Simulation summary

formula, space group, method, remark, mixing enthalpy with respect to P-6m2 SnGe and P-6m2 SnSi [meV/atom]
orthorhombic Sn2SiGe, Imm2, AM05, doubtful: it includes the strain energy of another functional's geometry, 3.280